VN (P-6m2), dissolved Rh, rich limits set by the pure elements or spontaneous vacancies, ignoring other compounds | PBEsol on r2SCAN geometries (remark: the same calculation in r2SCAN missed its lab check; may not be converged with the cell's size; this route is in doubt) | equilibrium activation energy of diffusion by N vacancies, from its most stable site (V-rich): 5.83 eV | equilibrium activation energy of diffusion by N vacancies, from its most stable site (N-rich): 14.11 eV